{"compound": "otherwise hydrogen-saturated 2×1 silicon (001) surface", "system": "band of the Sn-Si stretch of SiH2 bonded to Cl and Sn (one mode per cell) at the reacting site after the step SiH2Cl2(g) → SiH2Cl* + Cl* (at the two atoms of one dimer (bare Si and bare Sn)), 2.4 nm² per periodic cell", "method": "DFT (PBEsol)", "remark": "the product may have lower forms", "average length of the stretching bonds [Å]": 2.568}
{"compound": "hydroxylated (101) face of α-cristobalite SiO₂ with 4.9 OH nm⁻² present as single silanols", "system": "band of the antisymmetric C-H stretch of CH2 bonded to C and Si (mixed with the antisymmetric C-H stretch of CH2 bonded to two C; one mode per cell) at the reacting site after the step O-H* + Si(nPr)(OMe)3 → O-Si(nPr)(OMe)2* + MeOH, 1.6 nm² per periodic cell", "method": "r²SCAN+rVV10", "remark": "the product may have lower forms", "average length of the stretching bonds [Å]": 1.098, "Cartesian force constant of the bonded pair projected onto the bond axis [eV/Å²]": 28.9, "relative weight of the specified vibration in the band [%]": 72}
{"compound": "β-Si3N4(0001) with 6.0 NH2 and 6.0 NH per nm²", "system": "band of the antisymmetric Si-N stretch of NH bonded to two Si (one mode per cell) at the reacting site before the step N-H* + Hf(OMe)4 → N-Hf(OMe)3* + MeOH, 1.5 nm² cell", "method": "r²SCAN+rVV10", "average length of the stretching bonds [Å]": 1.709, "Cartesian force constant of the bonded pair projected onto the bond axis [eV/Å²]": 20.4}
{"compound": "hydroxylated monoclinic HfO₂(1̄11) with terminal OH, bridging OH and H₂O densities of 2.3, 2.3 and 2.3 nm⁻² respectively", "system": "band of the Hf-O stretch of OH bonded to Hf (3 modes per cell), 1.3 nm² per periodic cell", "method": "rev-vdW-DF2", "average length of the stretching bonds [Å]": 2.107}
{"compound": "Ge(100)-(2×1), with one OH and one H on each dimer, and every OH on the same side of the row", "system": "band of the O-H stretch of OH bonded to Ge (4 modes per cell), 1.3 nm² cell", "method": "r²SCAN+rVV10", "average length of the stretching bonds [Å]": 0.965, "Cartesian force constant of the bonded pair projected onto the bond axis [eV/Å²]": 48.8}
{"compound": "clean AlAs(110)", "system": "band of the As-H stretch of AsH bonded to three Al (one mode per cell) at the reacting site after the step AsH2C(CH3)3(g) → AsHC(CH3)3* + H* (at two bonded surface atoms (bare Al and bare As)), 1.4 nm² per periodic cell", "method": "rev-vdW-DF2", "remark": "the product may have lower forms", "average length of the stretching bonds [Å]": 1.527}